* AlZn$_{2}$Ag (R$\bar{3}$m, rhombohedral): r2SCAN G-modulus 37 GPa, Young's modulus E 99 GPa
* GaSc (Cmcm, orthorhombic): r2SCAN theoretical density 4.78 g/cc, E$_{hull}$ (compound itself excluded from the hull) -35 meV/atom, cohesive energy 4.11 eV per atom, total DOS at the Fermi energy 0.65 per eV per atom
* ZnCuAgGeTe$_{4}$ (I$\bar{4}$, tetragonal): r2SCAN bulk modulus B$_{0}$ 50 GPa
* diamond-cubic Ge: HSE06 calculated minimum direct band gap 0.87 eV
* rhombohedral perovskite CuLaO$_{3}$: r2SCAN+U net spin moment 0.00 μ_B/atom
* Cd$_{2}$MgS$_{3}$ (Cmc2$_{1}$, orthorhombic): derived from our DFT code (r2SCAN) and from the RPA on formation and cohesion (on r2SCAN's orbitals) negative of the RPA formation enthalpy per unit volume 7.19 kJ/cm³
* YInTe3 (Cmc21): HSE06, with r2SCAN's spin-orbit correction calculated cell absorber E$_{g}$ 1.17 eV
* Al$_{4}$FeGd (001) surface (P2$_{1}$/m, monoclinic): r2SCAN surface formation energy 1.42 J m⁻²
* thortveitite-type Sc$_{2}$Ge$_{2}$O$_{7}$: G0W0 from r2SCAN (with r2SCAN's spin-orbit coupling added) calculated direct QP gap (G₀W₀+SOC) 7.11 eV, calculated difference between the direct and fundamental band gaps (G0W0+SOC) 0.00 eV
* Fe$_{16}$Hf$_{6}$Si$_{7}$ (Fm$\bar{3}$m, cubic): r2SCAN G-modulus 69 GPa, Young's modulus E 182 GPa
* Mg2GaSbN4 (Pmn21): r2SCAN formation energy from the elements -0.56 eV per atom
* BiNiO$_{5}$As (1$\bar{1}$1) surface (P$\bar{1}$, triclinic): r2SCAN+U surface formation energy 0.67 J m⁻²
* HfNbSn (I4/mmm): r2SCAN G-modulus 39 GPa, Young's modulus E 108 GPa
* Sr2Rh (Fm-3m), (110) surface: r2SCAN surface formation energy 0.55 J m⁻²
* BaSr2O3 (Fddd): r2SCAN net spin moment 0.00 μ_B/atom
* sigma-Ni$_{2}$P$_{2}$O$_{7}$: r2SCAN+DMFT at 600 K DMFT fractional weight of one magnetic ion species in the states at the poorer gap edge 56 %
* cubic RuSe$_{2}$: r2SCANh formation energy from the elements -0.61 eV per atom; vs observed: formation enthalpy -38.6 kcal/mol (298 K)
* Ni$_{3}$Mo$_{2}$Si Laves phase: r2SCAN volume 12.0 Å³/atom
* MgSnP2 (I-42d): G0W0 from r2SCAN (with r2SCAN's spin-orbit coupling added) calculated direct QP gap (G₀W₀+SOC) 2.28 eV, calculated difference between the direct and fundamental band gaps (G0W0+SOC) 0.00 eV
* CuIrB (Fdd2, orthorhombic): r2SCAN G-modulus 72 GPa, Young's modulus E 193 GPa
* Ni$_{5}$O$_{12}$As$_{2}$ (C2/m, monoclinic): r2SCAN G-modulus 63 GPa, Young's modulus E 162 GPa
* Sc$_{2}$SCl$_{2}$ (C2/m, monoclinic): derived from ABINIT (r2SCAN) and from the RPA on formation and cohesion (on r2SCAN's orbitals) absolute difference between the RPA and DFT formation energies 0.09 eV per atom
* V$_{3}$BaO$_{8}$ (P2$_{1}$/m, monoclinic): r2SCAN+U bulk modulus B$_{0}$ 73 GPa
* MnFe6Co5 (Cmmm): r2SCAN formation energy from the elements -0.14 eV per atom